DFT results

formula; space group; system; theory; ²⁵Mg nuclear quadrupole coupling constant [MHz]; net unpaired spin inside the atomic Voronoi polyhedron [electrons]
MgO; Fm-3m; Ti on Mg's site, charge +1, spin 1/2, about D4h symmetry, nucleus: Mg with 6 O at 2.08 to 2.13 Å, 3.0 Å from the atom with the most spin, mean of 4 alike; hybrid DFT (HSE06); -0.85; 0.002